{"compound": "CdAl2SnO6", "space_group": "P-3m1", "system": "+2% biaxial strain in the (0001) plane", "method": "r²SCAN+D3(BJ)", "strain energy Es [meV/atom]": 3.791}
{"compound": "trigonal In2Al4As3P3", "space_group": "P3m1", "system": "ε_biax = +0.75% in the (0001) plane", "method": "PET-OMAD-S (machine-learned potential)", "strain energy Es [meV/atom]": 1.165, "mean in-plane normal stress in the tension-positive convention [GPa]": 1.061}